Computed values

With transition-state theory on rev-vdW-DF2//r²SCAN+rVV10, we obtain for the etch step (*O)3SiCl + HF(g) → (*O)3SiF + HCl(g) (HF replacing Cl) on chlorine-covered α-cristobalite SiO₂(101) at 4.9 Cl atoms/nm² (1.63 nm² cell) (remark: r2SCAN+rVV10 missed its lab check on barriers) a log10 of the rate of crossing the barrier in s⁻¹ (from the gas at 1 Torr, per free site, 25 °C) of -14.4, a log10 of the rate of crossing the barrier in s⁻¹ (from the gas at 1 Torr, per free site, 250 °C) of -7.1, a log10 of the rate of crossing the barrier in s⁻¹ (from the gas at 1 Torr, per free site, 600 °C) of -3.2, a log10 of the rate constant of crossing the barrier in s⁻¹ (from the adsorbed state, 25 °C) of -8.4 and a log10 of the rate constant of crossing the barrier in s⁻¹ (from the adsorbed state, 250 °C) of 0.0.
With transition-state theory on HSE06-D3(BJ)//r²SCAN+rVV10 with a ωB97M-V cluster correction, we obtain for the etch step (*Si)3SiH + Cl2(g) → (*Si)3SiCl + HCl(g) (Cl2 replacing H) on Si(111) with one H on each top Si atom (1.15 nm² cell) (remark: r2SCAN+rVV10 missed its lab check on barriers; a lower path may exist) a log10 of the rate of crossing the barrier in s⁻¹ (from the gas at 1 Torr, per free site, 25 °C) of -7.8, a log10 of the rate of crossing the barrier in s⁻¹ (from the gas at 1 Torr, per free site, 250 °C) of -3.1, a log10 of the rate of crossing the barrier in s⁻¹ (from the gas at 1 Torr, per free site, 600 °C) of -0.5, a log10 of the rate constant of crossing the barrier in s⁻¹ (from the adsorbed state, 25 °C) of 0.0 and a log10 of the rate constant of crossing the barrier in s⁻¹ (from the adsorbed state, 250 °C) of 5.5.